Computed values

With r2SCAN+rVV10 shifted to the HSE06 gap, we obtain for GaCsBr3 (#14) a direct-transition absorption onset at α = 1 × 10⁴ cm⁻¹ of 4.31 eV, a calculated excess of the optical onset over the energy gap of 0.01 eV, a direct-transition absorption onset at α = 10 × 10⁴ cm⁻¹ of 4.34 eV, a direct optical absorption coefficient α at λ = 589 nm of 0.00 per μm and an ideal solar cell efficiency η (thickness L = 0.5 μm, direct absorption) of 0.0 %. With r2SCAN+rVV10 shifted to the HSE06 gap, we obtain for C5H6CoO4 (#13) a direct-transition absorption onset at α = 1 × 10⁴ cm⁻¹ of 5.19 eV, a calculated excess of the optical onset over the energy gap of 0.05 eV, a direct-transition absorption onset at α = 10 × 10⁴ cm⁻¹ of 5.75 eV, a direct optical absorption coefficient α at λ = 589 nm of 0.00 per μm and an ideal solar cell efficiency η (thickness L = 0.5 μm, direct absorption) of 0.0 %. With r2SCAN shifted to the HSE06 gap, we obtain for KTlTeO3 (P-3) a direct-transition absorption onset at α = 1 × 10⁴ cm⁻¹ of 3.74 eV, a calculated excess of the optical onset over the energy gap of 0.30 eV, a direct-transition absorption onset at α = 10 × 10⁴ cm⁻¹ of 4.58 eV, a direct optical absorption coefficient α at λ = 589 nm of 0.00 per μm and an ideal solar cell efficiency η (thickness L = 0.5 μm, direct absorption) of 0.4 %. With r2SCAN shifted to the HSE06 gap, we obtain for RbBaScSi3O9 (P21/c) a direct-transition absorption onset at α = 1 × 10⁴ cm⁻¹ of 6.98 eV, a calculated excess of the optical onset over the energy gap of 0.48 eV, a direct-transition absorption onset at α = 10 × 10⁴ cm⁻¹ of 7.31 eV, a direct optical absorption coefficient α at λ = 589 nm of 0.00 per μm and an ideal solar cell efficiency η (thickness L = 0.5 μm, direct absorption) of 0.0 %.